zinc-blende indium monophosphide (F-43m, no. 216), Sc on the In site, charge 0 | DFT (r2SCAN) (remark: such values missed their lab check, which had only other elements; one k-point can split like atoms by about 0.3 eV) | initial-state P 2p core-level shift (CLS) in binding energy vs. pristine bulk, mean over 4 atoms 2.5 Å from the defect centre -0.34 eV | initial-state In 3d core-level shift (CLS) in binding energy vs. pristine bulk, mean over 11 atoms 4.2 Å from the defect centre 0.02 eV